Simulation summary

| crystal | space group | system | theory | remark | net moment [μB per atom] |
|---|---|---|---|---|---|
| ZrCo6Pt4Si2 | P-6m2 | - | PBEsol | - | 0.63 |
| Nb₃WFe₂ intermetallic | P4/mmm | spins alternating (110) planes | LDA | - | 0.00 |
| FeIr₆Al intermetallic | P4/mmm | spins up-up-down | vdW-DF-cx | - | 0.10 |
| strontium iron zinc oxide (Sr₂FeZnO₆) | Fm3̄m | at 3 GPa | SCAN | - | 0.40 |
| CrRuIr₂ intermetallic | P4/mmm | - | LDA | - | 0.20 |
| CrCo₈ intermetallic | I4/mmm | - | r2SCAN | - | 1.91 |
| iron aluminum silicide (Fe₅Al₄Si) | P4/mmm | - | r2SCAN | - | 0.29 |
| manganese copper nitride (Mn₇CuN₂) | P4/mmm | - | HSE06 | doubtful: the cells may be in different spin or electronic states, so their differences needn't come from the stated change | 0.66 |
| Sn₂MoS₄Se₂ | C2/m | - | r²SCAN+rVV10 | - | 0.22 |
| iron thallium oxide (Fe₂TlO₃) | Cmcm | - | PBEsol | - | 0.83 |
| manganese cobalt lead silicide (Mn₄Co₂PbSi) | P4̄m2 | - | r2SCAN | - | 1.85 |
| Ni5Al3 | P3m1 | - | PBEsol | - | 0.17 |
| Fe₆CoPd₂Ni₃ intermetallic | P4mm | - | PBEsol | - | 1.70 |
| CoPt2Ni5 | I4/mmm | - | PBEsol | - | 0.69 |
| Hf₄Ru₃Co intermetallic | Pmmm | +1% biaxial strain in the (001) plane | r2SCAN | - | 0.16 |
| MnCu₂Ga intermetallic | P4/mmm | - | r2SCAN | - | 0.00 |
| iron gallium silicide (Fe₅Ga₂Si) | I4/mmm | - | r2SCAN | - | 1.20 |
| rubidium potassium manganese fluoride (RbKMnF₆) | F4̄3m | spins up-up-down-down | Hartree-Fock | - | 0.00 |
| manganese iridium cobalt germanide (MnIrCoGe) | F4̄3m | - | r²SCAN-L | - | 1.25 |
| lanthanum manganese cobalt phosphide (La₂MnCo₃P₄) | P4̄m2 | on the lattice of La2MnIr3P4 | HISS | - | 0.65 |
| SbNiF₆ | R3̄ | at 1.5 GPa | PBEsol | - | 0.15 |
| FeGa2S4 | P-3m1 | spins alternating (10-10) planes | rev-vdW-DF2 | - | 0.00 |
| Co₂NiGa intermetallic | P4/mmm | on the lattice of Pt2NiGa | r²SCAN+SOC | - | 0.96 |
| RhAg₃Pd₂ intermetallic | P4/mmm | - | TPSS | - | 0.15 |